1. ZrO2:Zn (3.12 cat%) in the monoclinic P21/c phase with compensating V_O on 1.56% of sites, epitaxially strained to the (001) plane of the polar phase at +2% biaxial strain, in its own lowest-energy orientation, single Zr31ZnO63 SQS: r2SCAN+rVV10 mean Born effective charge of Zn 2.47 e, mean Born effective charge of Zr 5.27 e, mean Born effective charge of O -2.63 e
2. wurtzite Zn0.67Mg0.33O:In with 4.17% cation-site substitution and 2.08% of cation sites vacant for charge compensation, cell and ions relaxed to zero stress, single Zn29Mg16In2O48 SQS cell: r2SCAN+rVV10 mean Born effective charge of Zn (perpendicular to c) 2.02 e, mean Born effective charge of Zn (along c) 2.05 e, mean Born effective charge of Mg (perpendicular to c) 1.88 e, mean Born effective charge of Mg (along c) 1.98 e, mean Born effective charge of In (perpendicular to c) 2.83 e, mean Born effective charge of In (along c) 3.16 e
3. wurtzite ZnO doped with 8.33% Cd on the cation sites, (0001) thin film under -3% biaxial strain, one quasirandom Zn44Cd4O48 supercell: r2SCAN+rVV10 mean Born effective charge of Zn (perpendicular to c) 2.06 e, mean Born effective charge of Zn (along c) 2.20 e, mean Born effective charge of Cd (perpendicular to c) 2.16 e, mean Born effective charge of Cd (along c) 2.31 e, mean Born effective charge of O (perpendicular to c) -2.07 e, mean Born effective charge of O (along c) -2.21 e